{"compound": "B-Ta2O5", "system": "In-on-Ta substitution", "method": "HSE06", "remark": "a further charge may be stable", "q_max (stable charge states) [e]": 0.00, "lowest stable charge state [e]": -2}
{"compound": "zinc-blende Ge0.5Si0.5", "system": "N interstitial defect", "method": "DD-RSH-CAM", "remark": "a lower state may be missing; this method missed its lab check", "q_max (stable charge states) [e]": 1, "lowest stable charge state [e]": -1}
{"compound": "zinc-blende AlP", "space_group": "F-43m", "system": "interstitial Fe", "method": "HSE06", "remark": "a lower state may be missing; this method missed its lab check", "q_max (stable charge states) [e]": 2, "lowest stable charge state [e]": 0.00}
{"compound": "zinc-blende BP", "space_group": "F-43m", "system": "Ru interstitial defect", "method": "HSE06", "remark": "a lower state may be missing; this method missed its lab check", "q_max (stable charge states) [e]": 1, "lowest stable charge state [e]": -1}
{"compound": "Si2ON2", "space_group": "Cmc21", "system": "Au on Si's site", "method": "HSE06", "q_max (stable charge states) [e]": 1, "lowest stable charge state [e]": -5}
{"compound": "cuprite (Cu2O)", "system": "W-on-Cu substitution", "method": "r2SCAN with HSE06 band edges", "q_max (stable charge states) [e]": 1, "lowest stable charge state [e]": -1}
{"compound": "ferroelectric orthorhombic ZrO2", "system": "Ti-on-Zr substitution", "method": "r2SCAN with HSE06 band edges", "remark": "the carriers may be the host's own; a charge may not be stable; this method missed its lab check", "q_max (stable charge states) [e]": 2}
{"compound": "2H-WSe2", "system": "As-on-Se substitution", "method": "r2SCAN+rVV10 with HSE06 band edges", "remark": "this method missed its lab check", "q_max (stable charge states) [e]": 0.00, "lowest stable charge state [e]": -1}
{"compound": "2H-MoSe2", "system": "Zr-on-Mo substitution", "method": "HSE06", "remark": "a lower state may be missing", "q_max (stable charge states) [e]": 0.00}
{"compound": "zinc-blende InAs", "system": "N interstitial defect", "method": "r2SCAN+rVV10 with HSE06 band edges", "remark": "a lower state may be missing; this method missed its lab check", "q_max (stable charge states) [e]": 1, "lowest stable charge state [e]": 0.00}
{"compound": "cubic Sc2O3", "space_group": "Ia-3", "system": "Ti on Sc's site, on the 8a site with 6 O neighbours at a mean 2.12 Å", "method": "r2SCAN with HSE06 band edges", "remark": "this method missed its lab check", "q_max (stable charge states) [e]": 1, "lowest stable charge state [e]": -1}
{"compound": "cubic BAs", "system": "Zr-on-B substitution", "method": "HSE06", "remark": "a further charge may be stable; this method missed its lab check", "q_max (stable charge states) [e]": 1, "lowest stable charge state [e]": 0.00}
{"compound": "Ta3N5", "space_group": "Cmcm", "system": "interstitial Zn", "method": "DD-RSH-CAM", "remark": "a further charge may be stable; a lower state may be missing; this method missed its lab check", "q_max (stable charge states) [e]": 2, "lowest stable charge state [e]": 0.00}
{"compound": "rutile TiO2", "space_group": "P4_2/mnm", "system": "Er-on-Ti substitution", "method": "r2SCAN with HSE06 band edges", "remark": "this method missed its lab check", "q_max (stable charge states) [e]": 1, "lowest stable charge state [e]": -1}
{"compound": "2H-WS2", "system": "F-on-S substitution", "method": "DD-RSH-CAM", "remark": "this method missed its lab check", "q_max (stable charge states) [e]": 1, "lowest stable charge state [e]": -1}
{"compound": "CuAu-ordered Ga0.5Al0.5As", "system": "Cu-on-Al substitution, an ordered alloy", "method": "r2SCAN with HSE06 band edges", "remark": "a further charge may be stable; this method missed its lab check", "q_max (stable charge states) [e]": 0.00, "lowest stable charge state [e]": -2}
{"compound": "cristobalite-like GeSe2", "space_group": "I-42d", "system": "Sb-on-Se substitution", "method": "HSE06", "remark": "not checked against measurements", "q_max (stable charge states) [e]": 1, "lowest stable charge state [e]": -1}
{"compound": "4H-SiC", "space_group": "P6_3mc", "system": "Pt-on-C substitution, on the 2a site with 4 Si neighbours at a mean 1.89 Å", "method": "DD-RSH-CAM", "q_max (stable charge states) [e]": 2}
{"compound": "diamond-cubic Ge", "space_group": "Fd-3m", "system": "substitutional Ca", "method": "r2SCAN with HSE06 band edges", "remark": "a further charge may be stable; this method missed its lab check", "q_max (stable charge states) [e]": 0.00, "lowest stable charge state [e]": -2}
{"compound": "ordered In0.125Al0.875N", "space_group": "Cm", "system": "Zn-on-In substitution, an ordered alloy", "method": "DD-RSH-CAM", "remark": "a charge may not be stable; a lower state may be missing; a further charge may be stable; this method missed its lab check", "q_max (stable charge states) [e]": 1, "lowest stable charge state [e]": -1}
{"compound": "tetragonal PbTiO3", "space_group": "P4mm", "system": "Sn-on-Pb substitution", "method": "r2SCAN with HSE06 band edges", "q_max (stable charge states) [e]": 2, "lowest stable charge state [e]": 0.00}
{"compound": "ordered Ge0.25Si0.75", "space_group": "P-4m2", "system": "Be-on-Si substitution, an ordered alloy, on the 2g site with 2 Si + 2 Ge neighbours at a mean 2.38 Å", "method": "r2SCAN with HSE06 band edges", "remark": "a further charge may be stable; this method missed its lab check", "q_max (stable charge states) [e]": 0.00, "lowest stable charge state [e]": -2}
{"compound": "beta-Ga2O3", "space_group": "C2/m", "system": "interstitial K", "method": "r2SCAN with HSE06 band edges", "remark": "a lower state may be missing", "q_max (stable charge states) [e]": 1, "lowest stable charge state [e]": 0.00}
{"compound": "Ga1 In1 O4 Zn1", "space_group": "R3m", "system": "Sc-on-Zn substitution", "method": "r2SCAN with HSE06 band edges", "remark": "a further charge may be stable; this method missed its lab check", "q_max (stable charge states) [e]": 1, "lowest stable charge state [e]": 0.00}